Calculated properties

monoclinic Sr2As5P (space group Cm) by LDA => mean density of states in a window of roughly ±0.4 eV centred on E_F 0.145 states/eV per atom, E_mix (ref. SrP3 and SrAs3, both C2/m) 8.702 meV per atom
orthorhombic Nb3SnC (space group Cmcm) by vdW-DF => mean density of states in a window of roughly ±0.4 eV centred on E_F 0.600 states/eV per atom
hexagonal CaCu2Ga3 (space group P6/mmm), neutral V_{Ca} center, 36-atom cell by PBEsol => mean density of states in a window of roughly ±0.4 eV centred on E_F 0.309 states/eV per atom
Ti4BTe2 (space group I4/m), neutral Ti-on-Te antisite, 28-atom cell by HSEsol => mean density of states in a window of roughly ±0.4 eV centred on E_F 0.595 states/eV per atom
tetragonal PtAgCu3 (space group I4mm) by r2SCAN => mean density of states in a window of roughly ±0.4 eV centred on E_F 0.338 states/eV per atom
InAlGaNAs2 (space group P1) by r2SCAN => mean density of states in a window of roughly ±0.4 eV centred on E_F 0.065 states/eV per atom
orthorhombic RuRh5Al6 (space group Immm), Ge_{Al} center (next to 6 Rh and 2 Ru), 1 in 12 by PBEsol (remark: doubtful) => mean density of states in a window of roughly ±0.4 eV centred on E_F 0.272 states/eV per atom
tetragonal CeCu2Si2 (space group I4/mmm) by optB88-vdW => mean density of states in a window of roughly ±0.4 eV centred on E_F 1.442 states/eV per atom
Y5Co2Si (space group Fmmm), Zn substituting for Co (site 1 of 2), 1 in 8 by HISS (remark: doubtful: it relaxed to a cell whose proportions differ from the given one's by over 8%) => mean density of states in a window of roughly ±0.4 eV centred on E_F 0.608 states/eV per atom
monoclinic TiRu6Si5 (space group C2/m), neutral V_{Si} center (site 1 of 3), 36-atom cell by HSE06 => mean density of states in a window of roughly ±0.4 eV centred on E_F 0.154 states/eV per atom
monoclinic Rh6PtGa (space group C2/m), neutral V_{Ga} center, 32-atom cell by r2SCAN+D3(BJ)-ATM => mean density of states in a window of roughly ±0.4 eV centred on E_F 1.181 states/eV per atom
monoclinic Sc6Se2TeS3 (space group C2) by r2SCAN => mean density of states in a window of roughly ±0.4 eV centred on E_F 0.444 states/eV per atom, E_mix (ref. Sc3SeS2 and Sc3SeTe2, both Immm) 9.574 meV per atom
rhombohedral Ti3TaNb3C7 (space group R3m) by r2SCAN+SOC => mean density of states in a window of roughly ±0.4 eV centred on E_F 0.290 states/eV per atom
monoclinic BiSbAs2 (space group Pm), neutral V_{As} center (next to 2 Bi and 4 Sb), 32-atom cell by HSE06 => mean density of states in a window of roughly ±0.4 eV centred on E_F 0.172 states/eV per atom
Sc4SeS3 (space group Pm-3m), Hf substituting for Sc (next to 6 S), 1 in 16 by HSE06 => mean density of states in a window of roughly ±0.4 eV centred on E_F 0.446 states/eV per atom
orthorhombic Ti10Ge3Si3 (space group Amm2) by vdW-DF-cx => mean density of states in a window of roughly ±0.4 eV centred on E_F 0.726 states/eV per atom
Ba2TaRuO6 (space group Cmmm), Cl substituting for O (next to 2 Ru), 1 in 18 by HSE06 => mean density of states in a window of roughly ±0.4 eV centred on E_F 0.003 states/eV per atom, total magnetic moment per cell 2 μB, maximum atom-resolved spin moment 0.970 μB
Ta2VN3 (space group R32) by optB86b-vdW => mean density of states in a window of roughly ±0.4 eV centred on E_F 0.111 states/eV per atom, E_mix (ref. TaN and VN, both P-6m2) 21.67 meV per atom
tetragonal TaMo7 (space group P4/mmm), neutral C_{i} center, 32-atom cell by PBEsol => mean density of states in a window of roughly ±0.4 eV centred on E_F 0.597 states/eV per atom
trigonal Pt3Pd3GeSi2 (space group P3), neutral V_{Pd} center, 27-atom cell by HSE06 => mean density of states in a window of roughly ±0.4 eV centred on E_F 0.164 states/eV per atom
hexagonal Ru2B3 (space group P6_3/mmc), Ga_{Ru} center, 25% Ga by r2SCAN => mean density of states in a window of roughly ±0.4 eV centred on E_F 0.428 states/eV per atom
A15 trichromium silicide by TM => mean density of states in a window of roughly ±0.4 eV centred on E_F 0.676 states/eV per atom
Sr8Rh5 (space group Pm-3m) by PBEsol => mean density of states in a window of roughly ±0.4 eV centred on E_F 0.640 states/eV per atom
tetragonal Ag7Cu (space group I4/mmm), neutral Cu_{Ag} center (next to 8 Ag and 4 Cu), 32-atom cell by HSE06 => mean density of states in a window of roughly ±0.4 eV centred on E_F 0.239 states/eV per atom
TaRh (space group Pmma), W substituting for Ta (site 1 of 2), 1 in 12 by r2SCAN+SOC => mean density of states in a window of roughly ±0.4 eV centred on E_F 0.750 states/eV per atom
tetragonal Ca2Pt3AgGe4 (space group P-4m2), neutral V_{Ca} center, 30-atom cell by HSE06 => mean density of states in a window of roughly ±0.4 eV centred on E_F 0.359 states/eV per atom
trigonal Nb4Al2CN (space group P-3m1), Sb_{Nb} center (next to 3 C), 6.25% Sb by r2SCAN => mean density of states in a window of roughly ±0.4 eV centred on E_F 0.387 states/eV per atom
monoclinic Ca2Al3Se6 (space group C2/m) by r2SCAN => mean density of states in a window of roughly ±0.4 eV centred on E_F 0.353 states/eV per atom, G_VRH 26.55 GPa, E_Hill 68.53 GPa, Poisson's ratio (Hill) 0.290, polycrystalline P-wave velocity 4.661 km s⁻¹, polycrystalline transverse sound velocity 2.533 km s⁻¹
monoclinic AgInSn (space group P2/m), neutral In_{Sn} center, 24-atom cell by r2SCAN+rVV10 => mean density of states in a window of roughly ±0.4 eV centred on E_F 0.339 states/eV per atom
tetragonal La2NiGa10 (space group I4/mmm), neutral V_{Ga} center (site 3 of 4), 26-atom cell by PBEsol => mean density of states in a window of roughly ±0.4 eV centred on E_F 0.327 states/eV per atom
hexagonal CoNiCu2 (space group P-6m2), Al_{Ni} center, 1 in 9 by r2SCAN => mean density of states in a window of roughly ±0.4 eV centred on E_F 0.682 states/eV per atom, spin polarization near the Fermi level -38.35 %, total magnetic moment per cell 18.46 μB, maximum atom-resolved spin moment 1.985 μB
trigonal Pd2SbTe3 (space group P-3) by HSE12 => mean density of states in a window of roughly ±0.4 eV centred on E_F 0.340 states/eV per atom